Simulation summary

Ni2K2Si2O7 in C2/m, (100)-oriented surface; r2SCAN+U; ionization energy: 5.09 eV